When Ti3Ni [#194] is calculated with MEAM (force field) (remark: doubtful: the cell and its end members may not have kept one structure), the mixing enthalpy (reference states: Ti and Ni, both in space group P63/mmc) is -231.2 meV per atom.
We ran MEAM (force field) on TiNi3 [#194] and found that its mixing enthalpy (reference states: Ti and Ni, both in space group P63/mmc) is -361.1 meV per atom.